{"formula": "NbV3W4", "sg": "P4/mmm", "xc": "r2SCAN meta-GGA", "electrons per atom (filled shells, Nb 4d)": 4.4, "band centre from the Fermi level (filled shells, Nb 4d) [eV]": -2.34, "electrons per atom (filled shells, V 3d)": 3.9, "band centre from the Fermi level (filled shells, V 3d) [eV]": -1.55, "electrons per atom (filled shells, W 5d)": 5.0, "band centre from the Fermi level (filled shells, W 5d) [eV]": -2.12}
{"formula": "BiSn3Pd4La2", "sg": "P-4m2, No. 115", "xc": "r2SCAN meta-GGA", "electrons per atom (filled shells, Bi 6p)": 3.2, "band centre from the Fermi level (filled shells, Bi 6p) [eV]": -3.49}
{"formula": "SnZnBa2Se5", "sg": "Cmc2_1, No. 36", "xc": "r2SCAN+rVV10", "electrons per atom (filled shells, Sn 5p)": 2.0, "electrons per atom (filled shells, Se 4p)": 5.0, "band centre from the valence band top (filled shells, Se 4p) [eV]": -1.83}
{"formula": "BaInNbO5", "sg": "C2/c", "xc": "r2SCAN meta-GGA", "electrons per atom (filled shells, Ba 5p)": 5.9, "band centre from the valence band top (filled shells, Ba 5p) [eV]": -10.25, "electrons per atom (filled shells, In 5s)": 0.5, "band centre from the valence band top (filled shells, In 5s) [eV]": -4.85, "electrons per atom (filled shells, In 5p)": 0.8, "band centre from the valence band top (filled shells, In 5p) [eV]": -2.87}
{"formula": "Rb4FrF5", "sg": "C2/m, No. 12", "xc": "r2SCAN meta-GGA", "electrons per atom (filled shells, Rb 4p)": 6.0, "band centre from the valence band top (filled shells, Rb 4p) [eV]": -7.60, "electrons per atom (filled shells, F 2p)": 5.8, "band centre from the valence band top (filled shells, F 2p) [eV]": -0.45}
{"formula": "Au6Zn8Sn", "sg": "R-3", "xc": "r2SCAN meta-GGA", "electrons per atom (filled shells, Au 5d)": 9.8, "band centre from the Fermi level (filled shells, Au 5d) [eV]": -5.19, "electrons per atom (filled shells, Zn 3d)": 10, "band centre from the Fermi level (filled shells, Zn 3d) [eV]": -7.52, "electrons per atom (filled shells, Sn 5s)": 1.7, "band centre from the Fermi level (filled shells, Sn 5s) [eV]": -7.73}
{"formula": "RuTh6Te2", "sg": "P-62m, No. 189", "xc": "r2SCAN+rVV10", "electrons per atom (filled shells, Th 6d)": 2.9, "band centre from the Fermi level (filled shells, Th 6d) [eV]": -1.99, "electrons per atom (filled shells, Th 5f)": 0.5, "band centre from the Fermi level (filled shells, Th 5f) [eV]": -1.31, "electrons per atom (filled shells, Ru 4d)": 7.2, "band centre from the Fermi level (filled shells, Ru 4d) [eV]": -2.53}
{"formula": "Cu6YO8", "sg": "Fm-3m, No. 225", "xc": "r2SCAN meta-GGA", "electrons per atom (filled shells, Y 4d)": 1.2, "band centre from the Fermi level (filled shells, Y 4d) [eV]": -4.50, "electrons per atom (filled shells, Cu 3d)": 9.2, "band centre from the Fermi level (filled shells, Cu 3d) [eV]": -3.04, "electrons per atom (filled shells, O 2p)": 5.1, "band centre from the Fermi level (filled shells, O 2p) [eV]": -4.04}
{"formula": "Pd3SrAs2", "sg": "C2/m, No. 12", "xc": "r2SCAN meta-GGA", "electrons per atom (filled shells, Pd 4d)": 9.3, "band centre from the Fermi level (filled shells, Pd 4d) [eV]": -3.22, "electrons per atom (filled shells, As 4s)": 1.7, "band centre from the Fermi level (filled shells, As 4s) [eV]": -11.66, "electrons per atom (filled shells, As 4p)": 3.8, "band centre from the Fermi level (filled shells, As 4p) [eV]": -3.93}
{"formula": "Pd14MnTe", "sg": "Amm2, No. 38", "xc": "r2SCAN meta-GGA", "electrons per atom (filled shells, Mn 3d)": 5.4, "band centre from the Fermi level (filled shells, Mn 3d) [eV]": -3.16, "electrons per atom (filled shells, Pd 4d)": 9.3, "band centre from the Fermi level (filled shells, Pd 4d) [eV]": -2.50, "electrons per atom (filled shells, Te 5s)": 1.7, "band centre from the Fermi level (filled shells, Te 5s) [eV]": -12.84}
{"formula": "V4Bi6CaO20", "sg": "P-1, No. 2", "xc": "r2SCAN meta-GGA", "electrons per atom (filled shells, O 2p)": 4.9, "band centre from the valence band top (filled shells, O 2p) [eV]": -2.42}
{"formula": "ScAuO2", "sg": "P6_3/mmc, No. 194", "xc": "r2SCAN meta-GGA", "electrons per atom (filled shells, Au 5d)": 9.5, "band centre from the valence band top (filled shells, Au 5d) [eV]": -2.85, "electrons per atom (filled shells, Sc 3d)": 1.2, "band centre from the valence band top (filled shells, Sc 3d) [eV]": -4.41, "electrons per atom (filled shells, O 2p)": 5.0, "band centre from the valence band top (filled shells, O 2p) [eV]": -4.24}